Calculated properties

Within DFT (r2SCAN), F at an interstitial site next to Mg at the Si position (F(i)–Mg(Si)) in alpha-quartz silicon(IV) oxide (space group P3_221) (remark: Mg_Si–F_i(-3) may not be converged; Mg_Si–F_i can rearrange into a lower defect) is found to have a (3−/2−) CTL above the VBM of 3.83 eV.
The (001) surface of MgNiO2 (space group P4/mmm) (ending in NiO over MgO, from the bulk band edges) was studied in r2SCAN+U, where its electron affinity χ equals 2.11 eV.
An As monovacancy (V(As)) in monoclinic Ca3Ge2As4 (space group P2_1/c) (Wyckoff 4e, x = 0.0, y = 0.56, z = 0.75) was studied in hybrid DFT (HSE06) (remark: further charges may be stable), where its (0/+) CTL above the VBM equals 1.18 eV and its (0/+) CTL below the CBM equals 0.04 eV.
Antisite Sc on the Bi sublattice (Sc(Bi)) in monoclinic ScBiSr2O6 (space group P2_1/c) (growth conditions giving the lowest defect formation energy) was studied in r2SCAN with HSE06 band edges, where its defect formation enthalpy with the Fermi energy at midgap equals 1.03 eV.
Within DFT (r2SCAN), the (113) face of orthorhombic Sn4CuPtLa2 (space group Amm2) (outermost layer a half layer of Cu, subsurface Pt and, on the other side, outermost layer a half layer of Cu, subsurface Sn) is found to have an averaged surface energy E_surf of 0.81 J m-2 and an average isotropic surface stress (positive = tensile) of 0.9 N/m.
Within DFT (r2SCAN), the (011) face of orthorhombic ZrSc2N3 (space group Immm) (outermost layer a half layer of Zr, subsurface N) is found to have a surface energy of 2.68 J m-2.
Li(i) migration in gallium monophosphide (GaP) (charge state +1) was studied in RPA+ on r2SCAN's orbitals, where its ΔEm for three-dimensional migration equals 0.66 eV.
Within hybrid DFT (HSE06), N on O's site next to interstitial Li in monoclinic HfO2 (space group P21/c) is found to have a total magnetization for charge state q = +3 of 1 Bohr magnetons, a total magnetization for charge state q = +2 of 0 Bohr magnetons and a total magnetization for charge state q = 0 of 0 Bohr magnetons.
The (11-20) face of hexagonal CuGd3SiS7 (space group P6_3) (outermost layer Gd (out of GdS), subsurface Gd, S (out of GdS) and S, from the bulk band edges) was studied in hybrid DFT (HSE06), where its ionization energy equals 4.60 eV.
Zn on Se's site in MgZn7Se8 (space group F-43m) (site 16e at 0.63 0.63 0.63) was studied in r2SCAN with HSE06 band edges, where its (+/2+) CTL above the VBM equals 1.33 eV, its (+/2+) CTL below the CBM equals 1.16 eV, its (0/+) CTL above the VBM equals 1.59 eV, its (0/+) CTL below the CBM equals 0.90 eV, its (−/0) CTL above the VBM equals 2.19 eV and its (−/0) CTL below the CBM equals 0.30 eV.
Within DFT (r2SCAN), the (001) surface of CsB3O5 (space group P212121) (ending in half a plane of O over B, half a plane of O, O, Cs, B, B, O, O, O, O, B, B, Cs, O, 2 O, B, B, 2 O and O) is found to have a displacement of surface oxygen atoms away from the middle of the slab of -0.73 Å.
Within hybrid DFT (HSE06), C at the As position next to antisite As on the B sublattice (C(As)–As(B)) in cubic boron monoarsenide (space group F-43m) (remark: As_B–C_As can rearrange into a lower defect) is found to have a binding energy for (As(B)-C(As))^{-} from As(B)^{0} + C(As)^{-} (energy cost of separating the pair) of 1.27 eV.